First-principles data

crystal	space group	theory	result
Ge₂W₂S₃Se₅	P3m1	DFT-HSE06	theoretical band gap 0.00 eV
HfZr3Ti3Al	P3m1	DFT-PBEsol	DOS near EF (about ±0.4 eV) 1.063 states/eV per atom